Calculated properties

1. N_O point defect close to the interface of amorphous Al2O3 on amorphous In3GaZn2O8, at a depth of 5.3 Å in amorphous Al2O3 from interface 1, 4-fold coordinated by Al: HSE (remark: one site in one model; this method missed its lab check; includes rebonding) vertical trap level ET − EV(a-In3GaZn2O8) for charge -1 → 0 0.43 eV, reorganisation energy released in charge state 0 after vertical charge transition from -1 1.57 eV, ΔQ (0/-1) 4.9 amu^½ Å
2. Zn_Hf point defect close to the interface of amorphous HfO2 on amorphous In3GaZn2O8, at a depth of 0.1 Å in amorphous In3GaZn2O8 from interface 1, 6-fold coordinated by O: HSE (remark: one site in one model; a metastable level; this method missed its lab check; includes rebonding) vertical trap level ET − EV(a-In3GaZn2O8) for charge -1 → -2 2.73 eV, reorganisation energy released in charge state -2 after vertical charge transition from -1 1.68 eV, ΔQ (-1/-2) 5.8 amu^½ Å